First-principles data

Compound & Symmetry & System & Functional & Remark & Mass-weighted structural difference ΔQ = (Σ mi ΔR_i²)^½ between charge states 0 and -1 [amu^½ Å] & Peak atomic displacement for the 0/-1 charge-state pair [Å] \\
\hline
monoclinic HfO2 & #14 & complex of F at the O position and H at an interstitial site (F_O–H_i), on the O site with 3 Hf neighbours at a mean 2.08 Å, net spin 0 μB at charge 0 and 1 μB at charge -1 & HISS & one charge is never the lowest (negative U) & 2.49 & 0.20 \\
Si-I & - & single vacancy (Va_Si), net spin 0 μB at charge 0 and 1 μB at charge -1 & DD-r2SCAN & the spin is unsure & 2.70 & 0.20 \\